thiourea (CH₄N₂S) phase VI [#62], at 1 GPa by rVV10 -> me* 1.87 mₑ
monoclinic In₄Ag₂Au [#12] by r²SCAN -> heat of formation -0.12 eV per atom